DFT results

## water-solvated [Ca(C$_{5}$H$_{7}$O$_{2}$)(OH)(H$_{2}$O)$_{3}$] complex, distorted octahedral, singlet, ligand bound by 2 carbonyl O; ligand, in any protonation state: acetylacetonate
ωB97M-V/SMD//B3LYP-D4 with no outer waters results
Ca partial atomic charge (IAO): 1.76 e
intrinsic atomic orbital charge on the acetylacetonate ligand: -0.91 e
mean IAO partial charge on the H₂O ligands: 0.03 e
sum of IAO atomic charges over the OH ligand: -0.94 e
IAO charge on the most positive H: 0.428 e